Simulation summary

## Mo$_4$TiSe$_8$Te$_2$ (P3m1, trigonal)
vdW-DF-C09 results
remark: doubtful: it includes the strain energy of another functional's geometry
formation energy: -0.54 eV atom⁻¹

## ordered Ga$_2$Se$_{0.5}$Te$_{2.5}$ (Imm2, orthorhombic)
SevenNet-l3i5 (machine-learned potential) results
cell volume per atom: 26.7 Å^3/atom

## Cr$_2$NiAu intermetallic (P4/mmm, tetragonal), under uniaxial strain of +2.4% in the [110] direction, other dimensions fixed
HSE06 results
remark: doubtful
ΔE vs. the undeformed cell: 3.386 meV per atom
uniaxial normal stress (compression negative): 2.982 GPa

## MgCd2HgS4 (P3m1)
PET-OMat-S (machine-learned potential) results
remark: without LO-TO splitting
ω$_{max}$(Γ): 341 cm^-1

## C$_5$H$_5$ClIN (P2$_1$/m, monoclinic)
DD-r2SCANH results
calculated direct band gap: 4.381 eV

## ordered Ti$_4$Sn$_{0.5}$Ge$_{0.5}$N$_2$O (Imm2, orthorhombic), (001) in-plane biaxial strain of -3.6%
PBEsol results
cell volume per atom: 10.9 Å^3/atom

## Ba4CdO5 (I4/m), on the lattice of Ba4SrO5
BLYP results
conduction-band effective mass: 0.41 m_e

## Rh$_3$Ru$_5$ intermetallic (P2/m, monoclinic)
r2SCAN results
smallest first-neighbour distance of ruthenium: 2.662 angstrom
distance from Ru to its farthest first-shell neighbor: 2.696 angstrom